Calculated properties

V_O in a TiN(001)/a-Ta2O5/TiN(001) stack, 5.1 Å from the electrode's outer plane at interface 1, in the amorphous Ta2O5, at a site bonded to 3 Ta, 8.6×10¹³ per cm²
functional: HSE06 hybrid DFT
remark: one site in one model
equilibrium defect charge state at the electrode's Fermi level: 2 e
electron transfer to the electrode from the defect (QTAIM/Bader), number of electrons: 0.78
shortest Ta···Ta distance across the vacancy site: 3.72 Å

α-cristobalite SiO2(101) with 4.9 single silanols per nm², etch step (*O)2SiCl2 + HF(g) → (*O)SiCl2F + *OH (HF breaking the Si-O back bond; once the site has reacted with 1 HCl), 1.63 nm² cell
functional: r2SCAN+rVV10
Si-F distance at the transition state (a bond that the reaction forms): 1.90 Å
O-H distance at the transition state (a bond that the reaction forms): 1.14 Å
fluorine–hydrogen separation in the transition state for the bond that breaks: 1.22 Å
silicon–oxygen separation in the transition state for the bond that breaks: 1.77 Å
lower limit of the transition-state imaginary vibrational frequency: 557 cm^-1

TiF adsorbed on Si/Ti-terminated Ti5Si3(0001)
functional: rev-vdW-DF2
shortest bond from adsorbate Ti to surface Ti: 2.52 Å
shortest adsorbate-to-substrate Ti–Si bond distance: 2.61 Å
shortest adsorbate-to-substrate F–Ti bond distance: 2.03 Å
internal Ti-F bond length of the adsorbate: 2.01 Å

amorphous HfO2 surface bearing 6.7 OH groups per nm², dichlorobis(cyclopentadienyl)hafnium adsorbed on a full inhibitor layer of acetylacetone (enol) (bound by Hacac + OH* → C5H7O2* + H2O; 3.3 per nm²), 1.19 nm² cell
functional: transition-state theory on HSE06-D3(BJ)//r2SCAN+rVV10
remark: not checked against measurements; one patch of a glass that a learned potential made; with estimated vibrations
Arrhenius activation energy of molecular desorption at 250 °C: 0.70 eV
log10 k_des (k_des in s⁻¹) for desorption of the intact molecule at 150 °C: 9.3
log10 k_des (k_des in s⁻¹) for desorption of the intact molecule at 250 °C: 10.9
log10 k_des (k_des in s⁻¹) for desorption of the intact molecule at 350 °C: 12.0

layered hexagonal (held flat) AlN with Mg on 33.3% of the cation sites and Ta on 16.7% of the cation sites, stress-free, one quasi-random Al24Mg16Ta8N48 cell
functional: HSE06 on r2SCAN+rVV10 geometries
remark: not checked against measurements
energy difference from the wurtzite phase, E − E_wurtzite: -9.6 meV per formula unit

elementary step N(CH3)2* → CH3NCH2* + H* at the Al/Ni-terminated (110) surface of NiAl
functional: RPBE//rev-vdW-DF2
activation energy from the adsorbed reactant: 0.99 eV

gaseous SeMe(SH), name: methyl(sulfanyl)selenium
functional: r2SCAN-D4//ωB97X-D3(BJ)
remark: not checked against measurements
vertical IE: 8.78 eV
ionization energy (adiabatic): 8.09 eV
electron affinity (adiabatic): 0.79 eV
vertical photodetachment energy of the anion: 1.98 eV

amorphous InGaZnO4 of low density (5.24 g/cm³), In atom (neighbours O at 2.07, 2.10, 2.12, 2.25 and 2.29 Å; nearest metal Ga at 2.92 Å; 3.22 Å from the defect) at interstitial H (charge 0; as H on metal; nearest metals In at 2.3 Å, Ga at 3.1 Å, In at 3.1 Å, Zn at 3.2 Å and In at 3.2 Å)
functional: r2SCAN meta-GGA
remark: a learned potential made the glass; this form is never the stable one in HSE06
s-like net spin within the atom's PAW radius: -0.001 electrons
p-projected spin density integrated over the atomic PAW sphere: -0.001 electrons
net spin of d character in the atom's projector augmented-wave sphere: 0.000 electrons

pair of neutral V and As atoms in vacuum, lowest electronic state found, head-on collision, by centre-of-mass energy
functional: scalar-relativistic CCSD(T)
remark: not checked against measurements
internuclear separation at closest approach for E = 1 eV: 1.752 Å
internuclear separation at closest approach for E = 3 eV: 1.667 Å
internuclear separation at closest approach for E = 10 eV: 1.501 Å
internuclear separation at closest approach for E = 30 eV: 1.275 Å
internuclear separation at closest approach for E = 100 eV: 1.015 Å
internuclear separation at closest approach for E = 300 eV: 0.773 Å

hydroxylated monoclinic ZrO2 (-111) surface with a bridging OH density of 4.5 nm⁻², reaction O-H* + Ru(tmm)(CO)3 → O-Ru(CO)3(tmm·H)* (Ru(tmm)(CO)3 = tricarbonyl(trimethylenemethane)ruthenium) at a full inhibitor layer of butanal (bound by butanal + H* → C4H9O*; 3.0 per nm²), less one molecule per cell,, 1.33 nm² cell
functional: HSE06-D3(BJ)//r2SCAN+rVV10
remark: not checked against measurements
energy change of reaction from isolated reactants to adsorbed products: -0.55 eV

gaseous BMe(OH)2, name: dihydroxy(methyl)borane
functional: PBE0-D3(BJ)//ωB97X-D3(BJ)
remark: not checked against measurements
vertical IE: 11.60 eV
ionization energy (adiabatic): 10.38 eV

isolated Rh adatom on H-passivated Si(111) with one H per top-layer Si atom, including any reaction with the surface
functional: HSE06+D3(BJ)//r2SCAN+rVV10
remark: the same calculation in r2SCAN+rVV10 missed its lab check; it reacts with the surface, and a lower structure may well be missing
−E_ads, relative to the free atom (positive for stable adsorption): 4.05 eV